Computed values

crystal  space group  case  functional  result
Mg3Ga  Pm-3m  -  PBEsol  density ρ 2.954 g cm⁻³; mean nearest-neighbor separation 3.049 Å; unit-cell parameter a 4.312 Å; mean distance between the gallium site and the 12 closest atoms 3.049 Å
LaAl2Si2  P-3m1  -  r2SCAN  density ρ 3.797 g cm⁻³; mean nearest-neighbor separation 2.640 Å; unit-cell parameter a 4.224 Å; c-axis lattice parameter 7.049 Å; mean distance between the silicon site and the 4 closest atoms 2.525 Å
SrMoSe4  I41/a  -  r2SCAN  density ρ 4.604 g cm⁻³; mean nearest-neighbor separation 2.467 Å; unit-cell parameter a 6.611 Å; c-axis lattice parameter 16.49 Å; mean first-shell distance ⟨R⟩ for the Se site 2.319 Å
Si3Ge4  R-3m  -  r2SCAN  density ρ 4.128 g cm⁻³; mean nearest-neighbor separation 2.391 Å; unit-cell parameter a 3.936 Å; c-axis lattice parameter 67.41 Å; mean distance between the silicon site and the 4 closest atoms 2.397 Å
La4PdPtSi6  C2  -  r2SCAN  density ρ 6.491 g cm⁻³; mean nearest-neighbor separation 2.659 Å; unit-cell parameter a 6.030 Å; b 14.45 Å; c-axis lattice parameter 6.028 Å; conventional-cell β 92.01 °
Ga3InAs2Sb2  Pmm2  -  r2SCAN  density ρ 5.474 g cm⁻³; mean nearest-neighbor separation 2.560 Å; unit-cell parameter a 4.236 Å; b 4.258 Å; c-axis lattice parameter 12.06 Å; mean distance between the indium site and the 4 closest atoms 2.708 Å
Cu2OSe  I-42d  -  r2SCAN  density ρ 6.152 g cm⁻³; mean nearest-neighbor separation 2.049 Å; unit-cell parameter a 4.870 Å; c-axis lattice parameter 10.11 Å; mean distance between the copper site and the 2 closest atoms 1.939 Å
BaCd2  Fd-3m  -  r2SCAN  density ρ 6.576 g cm⁻³; mean nearest-neighbor separation 3.369 Å; unit-cell parameter a 9.011 Å; mean distance between the cadmium site and the 6 closest atoms 3.186 Å
AgCu2AsO4  Pmn2_1  -  PBEsol  density ρ 6.312 g cm⁻³; mean nearest-neighbor separation 1.856 Å; unit-cell parameter a 6.651 Å; b 5.090 Å; c-axis lattice parameter 5.811 Å; mean distance between the oxygen site and the 4 closest atoms 2.090 Å
Au2AgIn  P4/mmm  -  r2SCAN  density ρ 13.60 g cm⁻³; mean nearest-neighbor separation 2.860 Å; unit-cell parameter a 3.616 Å; c-axis lattice parameter 5.758 Å; mean distance between the indium site and the 12 closest atoms 3.045 Å
HfSi3O8  Immm  -  PBEsol  density ρ 5.982 g cm⁻³; mean nearest-neighbor separation 1.808 Å; unit-cell parameter a 5.693 Å; b 6.037 Å; c-axis lattice parameter 6.313 Å; average distance d_avg from Si to the 6 nearest atoms 1.825 Å
Ba2P  Fm-3m  -  r2SCAN  density ρ 4.474 g cm⁻³; mean nearest-neighbor separation 3.327 Å; unit-cell parameter a 7.684 Å; mean distance between the phosphorus site and the 8 closest atoms 3.327 Å
Mn5Si  R32  -  PBEsol  density ρ 7.967 g cm⁻³; mean nearest-neighbor separation 2.436 Å; unit-cell parameter a 4.232 Å; c-axis lattice parameter 12.21 Å; mean first-shell distance ⟨R⟩ for the Mn site 2.454 Å
ZrPtSn  F-43m  +1.5% strain applied along the [001] axis  r2SCAN  density ρ 10.30 g cm⁻³; mean nearest-neighbor separation 2.768 Å; shortest center-to-vertex distance in the Zr coordination polyhedron 2.768 Å; distance from Zr to its farthest first-shell neighbor 2.768 Å; average lateral strain -0.469 %
Zr2N  I4_1/amd  -  r2SCAN  density ρ 6.624 g cm⁻³; mean nearest-neighbor separation 2.240 Å; unit-cell parameter a 4.522 Å; c-axis lattice parameter 9.632 Å; mean distance between the zirconium site and the 3 closest atoms 2.258 Å
Zn3Al  Pm-3m  -  PBEsol  density ρ 6.281 g cm⁻³; mean nearest-neighbor separation 2.753 Å; unit-cell parameter a 3.893 Å; mean first-shell distance ⟨R⟩ for the Zn site 2.813 Å